Calculated properties

BaZn2SnGe (space group I4mm) by r2SCAN -> CIE L* 78, a* coordinate in CIELAB color space 1, colour coordinate b* -5, colour coordinate C* (CIELAB) 5
rhombohedral Cu₈GaMg₃ (space group R3m) by r2SCAN -> CIE L* 87, a* coordinate in CIELAB color space -1, colour coordinate b* 6, colour coordinate C* (CIELAB) 6
orthorhombic BiSb₄Sc₅ (space group Immm) by r2SCAN+rVV10 -> CIE L* 73, a* coordinate in CIELAB color space 1, colour coordinate b* 0.00, colour coordinate C* (CIELAB) 1
orthorhombic IrPtVW (space group Pmmm) by r2SCAN -> CIE L* 83, a* coordinate in CIELAB color space -2, colour coordinate b* 1, colour coordinate C* (CIELAB) 2
orthorhombic Ir₄MoRh (space group Cmmm) by r2SCAN -> CIE L* 88, a* coordinate in CIELAB color space 0.00, colour coordinate b* 1, colour coordinate C* (CIELAB) 1
monoclinic Au₂GaSn₈ (space group C2/m) by r2SCAN -> CIE L* 91, a* coordinate in CIELAB color space 1, colour coordinate b* 3, colour coordinate C* (CIELAB) 3
monoclinic Ba₂Ni₅Sn₄ (space group C2/m) by r2SCAN -> CIE L* 71, a* coordinate in CIELAB color space 4, colour coordinate b* 4, colour coordinate C* (CIELAB) 6
rhombohedral AlAu₄P₁₀ (space group R3m) by r2SCAN -> CIE L* 69, a* coordinate in CIELAB color space -2, colour coordinate b* -3, colour coordinate C* (CIELAB) 3
tetragonal Ge₂PtSiSr (space group I4mm) by r2SCAN -> CIE L* 74, a* coordinate in CIELAB color space 5, colour coordinate b* 2, colour coordinate C* (CIELAB) 6
half-Heusler AuErPb by r2SCAN -> CIE L* 80, a* coordinate in CIELAB color space -1, colour coordinate b* 3, colour coordinate C* (CIELAB) 3
Fe2P-type GePt₂ by r2SCAN -> CIE L* 81, a* coordinate in CIELAB color space -2, colour coordinate b* 3, colour coordinate C* (CIELAB) 3
Sc3Au2Al (space group P4/mmm) by r2SCAN -> CIE L* 76, a* coordinate in CIELAB color space 3, colour coordinate b* 7, colour coordinate C* (CIELAB) 8
orthorhombic ordered LaIn₁.₅Al₀.₅ (space group Fmmm) by r2SCAN -> CIE L* 79, a* coordinate in CIELAB color space 3, colour coordinate b* 7, colour coordinate C* (CIELAB) 7
cubic CoMgPtZr (space group F4̄3m) by r2SCAN -> CIE L* 77, a* coordinate in CIELAB color space -3, colour coordinate b* 3, colour coordinate C* (CIELAB) 4
tetragonal AlTa₂Zr (space group P4mm) by r2SCAN -> CIE L* 79, a* coordinate in CIELAB color space 1, colour coordinate b* -4, colour coordinate C* (CIELAB) 4
monoclinic AuBi₃Ni (space group C2/m) by r2SCAN -> CIE L* 83, a* coordinate in CIELAB color space 0.00, colour coordinate b* 1, colour coordinate C* (CIELAB) 1
orthorhombic AlAu₃Y₂ (space group Fmmm) by r2SCAN -> CIE L* 79, a* coordinate in CIELAB color space -2, colour coordinate b* 16, colour coordinate C* (CIELAB) 16
Sr3ScIn12 (space group P4/mmm) by r2SCAN -> CIE L* 91, a* coordinate in CIELAB color space 0.00, colour coordinate b* 4, colour coordinate C* (CIELAB) 4
cubic CdCoTb₄ (space group F4̄3m) by r2SCAN -> CIE L* 79, a* coordinate in CIELAB color space -1, colour coordinate b* -5, colour coordinate C* (CIELAB) 5
monoclinic ordered ScTa₀.₅Nb₀.₅C₂ (space group P2/m) by r2SCAN -> CIE L* 73, a* coordinate in CIELAB color space -1, colour coordinate b* 5, colour coordinate C* (CIELAB) 5
monoclinic Cu₂Ga₂Ni₅ (space group C2/m) by r2SCAN -> CIE L* 81, a* coordinate in CIELAB color space 2, colour coordinate b* 6, colour coordinate C* (CIELAB) 6
tetragonal CoH₅Zr₂ (space group P4/ncc) by r2SCAN -> CIE L* 76, a* coordinate in CIELAB color space -4, colour coordinate b* 5, colour coordinate C* (CIELAB) 6
tetragonal AmO₁₀Th₄ (space group I4/mmm) by r2SCAN -> CIE L* 45, a* coordinate in CIELAB color space -1, colour coordinate b* 0.00, colour coordinate C* (CIELAB) 1
monoclinic Ag₄Al₂Ca₃ (space group C2/m) by r2SCAN -> CIE L* 87, a* coordinate in CIELAB color space -3, colour coordinate b* 0.00, colour coordinate C* (CIELAB) 3